DFT results

## α-cristobalite SiO2(101) with a surface NH2 density of 4.9 nm⁻², band of the antisymmetric N-H stretch of weakly hydrogen-bonded NH2 bonded to Hf and Si (one mode per cell) at the reacting site after the step N-H* + HfCl4 → N-HfCl3* + HCl, cell covering 1.6 square nanometres
r2SCAN+rVV10 results
remark: one of several forms of this termination; the product may have lower forms
mean length of the stretching bonds: 1.020 Å
Cartesian force constant between the bond's two atoms (along the bond): 39.3 eV/Å²